Calculated properties

When Mg3MoO6 [R-3] is calculated with r2SCAN+SOC, the spin splitting of the valence band is 0.00 meV, the valence-band spin-splitting constant is 0.00 eV Å, the spin splitting Δ_CB is 0.00 meV and the CB spin-splitting coefficient α is 0.00 eV Å.
We ran r2SCAN+SOC on Mg6GeO8 [Fm-3m] and found that its spin splitting of the valence band is 0.00 meV, its valence-band spin-splitting constant is 0.00 eV Å, its spin splitting Δ_CB is 0.00 meV and its CB spin-splitting coefficient α is 0.00 eV Å.
We ran r2SCAN+SOC on Cs3MoSe3 [C2/m] and found that its spin splitting of the valence band is 0.00 meV, its valence-band spin-splitting constant is 0.00 eV Å, its spin splitting Δ_CB is 0.00 meV and its CB spin-splitting coefficient α is 0.00 eV Å.
When RaSbO2Br [Cmcm] is calculated with r2SCAN+SOC, the spin splitting of the valence band is 0.00 meV, the valence-band spin-splitting constant is 0.00 eV Å, the spin splitting Δ_CB is 0.00 meV and the CB spin-splitting coefficient α is 0.00 eV Å.
We ran r2SCAN+SOC on Ga2Ba2SiO7 [P2_1] and found that its spin splitting of the valence band is 7 meV and its spin splitting Δ_CB is 0.00 meV.
We ran r2SCAN+SOC on CsRb2AlSb2 [Ibam] and found that its spin splitting of the valence band is 0.00 meV, its valence-band spin-splitting constant is 0.00 eV Å, its spin splitting Δ_CB is 0.00 meV and its CB spin-splitting coefficient α is 0.00 eV Å.
We ran r2SCAN+SOC on InYBa3S6 [R-3c] and found that its spin splitting of the valence band is 0.00 meV, its valence-band spin-splitting constant is 0.00 eV Å, its spin splitting Δ_CB is 0.00 meV and its CB spin-splitting coefficient α is 0.00 eV Å.
When Zr2Pt2InSb [I-42d] is calculated with r2SCAN+SOC, the spin splitting of the valence band is 0.00 meV, the spin splitting Δ_CB is 31 meV and the CB spin-splitting coefficient α is 0.34 eV Å.
When AcTlSe2 [R-3m] is calculated with r2SCAN+SOC, the spin splitting of the valence band is 0.00 meV, the valence-band spin-splitting constant is 0.00 eV Å, the spin splitting Δ_CB is 0.00 meV and the CB spin-splitting coefficient α is 0.00 eV Å.
We ran r2SCAN+SOC on MgBaPF [P4/nmm] and found that its spin splitting of the valence band is 0.00 meV, its valence-band spin-splitting constant is 0.00 eV Å, its spin splitting Δ_CB is 0.00 meV and its CB spin-splitting coefficient α is 0.00 eV Å.
When SrTlIO6 [P-31c] is calculated with r2SCAN+SOC, the spin splitting of the valence band is 0.00 meV, the valence-band spin-splitting constant is 0.00 eV Å, the spin splitting Δ_CB is 0.00 meV and the CB spin-splitting coefficient α is 0.00 eV Å.
We ran r2SCAN+SOC on Ta2CaSr3O9 [P2_1/c] and found that its spin splitting of the valence band is 0.00 meV, its valence-band spin-splitting constant is 0.00 eV Å, its spin splitting Δ_CB is 0.00 meV and its CB spin-splitting coefficient α is 0.00 eV Å.